Computed values

tetragonal Mg$_{14}$NiO$_{16}$Zn in P4/mmm / r2SCAN+U / mean Mg Bader volume 4.5 Å^3 / mean Zn Bader volume 8.4 Å^3 / mean Ni Bader volume 8.7 Å^3 / mean O Bader volume 13.7 Å^3
TiTa2Nb in Fm-3m / DFT-r2SCAN / mean Ti Bader volume 11.4 Å^3 / mean Ta Bader volume 20.8 Å^3 / mean Nb Bader volume 18.3 Å^3
BaTaN2 in Cmce / DFT-r2SCAN / mean Ba Bader volume 26.0 Å^3 / mean Ta Bader volume 14.9 Å^3 / mean N Bader volume 17.1 Å^3
tetragonal Al$_2$InTi$_3$ in P4/mmm / DFT-r2SCAN / mean Ti Bader volume 13.4 Å^3 / mean In Bader volume 23.4 Å^3 / mean Al Bader volume 19.2 Å^3
Zn(NO3)2·2H2O in P21/c / r2SCAN+rVV10 / mean Zn Bader volume 8.8 Å^3 / mean N Bader volume 5.5 Å^3 / mean H Bader volume 1.8 Å^3 / mean O Bader volume 13.9 Å^3
hexagonal PdScSn in P$\bar{6}$2c / DFT-r2SCAN / mean Sc Bader volume 11.6 Å^3 / mean Pd Bader volume 23.1 Å^3 / mean Sn Bader volume 23.5 Å^3
monoclinic AgF$_{11}$PdSn$_2$ in C2/m / DFT-r2SCAN / mean Ag Bader volume 19.1 Å^3 / mean Pd Bader volume 15.2 Å^3 / mean Sn Bader volume 9.0 Å^3 / mean F Bader volume 15.1 Å^3
monoclinic BBiO$_4$Sr in C2/m / DFT-r2SCAN / mean Sr Bader volume 17.1 Å^3 / mean Bi Bader volume 18.9 Å^3 / mean B Bader volume 1.5 Å^3 / mean O Bader volume 15.2 Å^3
rhombohedral NiO$_{24}$P$_6$Sb$_3$ in R3 / r2SCAN+U / mean Ni Bader volume 7.3 Å^3 / mean Sb Bader volume 8.4 Å^3 / mean P Bader volume 2.8 Å^3 / mean O Bader volume 15.6 Å^3
Sc3Co2RuSn3 in P-62m / DFT-r2SCAN / mean Sc Bader volume 11.3 Å^3 / mean Co Bader volume 19.7 Å^3 / mean Ru Bader volume 20.3 Å^3 / mean Sn Bader volume 22.9 Å^3
monoclinic C$_9$H$_{12}$N$_2$O$_5$ in P2$_1$ / r2SCAN+rVV10 / mean C Bader volume 9.2 Å^3 / mean H Bader volume 4.4 Å^3 / mean O Bader volume 16.8 Å^3 / mean N Bader volume 9.8 Å^3
tetragonal Ba$_3$FGaO$_4$ in I4/mcm / DFT-r2SCAN / mean Ba Bader volume 22.8 Å^3 / mean Ga Bader volume 9.1 Å^3 / mean O Bader volume 15.6 Å^3 / mean F Bader volume 13.2 Å^3
tetragonal AgY$_2$Zn$_7$ in P$\bar{4}$m2 / DFT-r2SCAN / mean Y Bader volume 16.8 Å^3 / mean Ag Bader volume 21.8 Å^3 / mean Zn Bader volume 17.9 Å^3
triclinic C$_{14}$H$_{11}$IN$_2$S in P$\bar{1}$ / r2SCAN+rVV10 / mean C Bader volume 10.5 Å^3 / mean H Bader volume 6.6 Å^3 / mean N Bader volume 12.8 Å^3 / mean S Bader volume 26.1 Å^3 / mean I Bader volume 44.3 Å^3
trigonal As$_2$LaNi$_2$Zr in P$\bar{3}$m1 / DFT-r2SCAN / mean La Bader volume 21.8 Å^3 / mean Zr Bader volume 14.1 Å^3 / mean Ni Bader volume 15.2 Å^3 / mean As Bader volume 21.5 Å^3
orthorhombic AlGa$_2$Ir$_2$NiZr$_3$ in Amm2 / DFT-r2SCAN / mean Zr Bader volume 13.3 Å^3 / mean Ni Bader volume 18.5 Å^3 / mean Ir Bader volume 25.5 Å^3 / mean Ga Bader volume 16.0 Å^3 / mean Al Bader volume 8.9 Å^3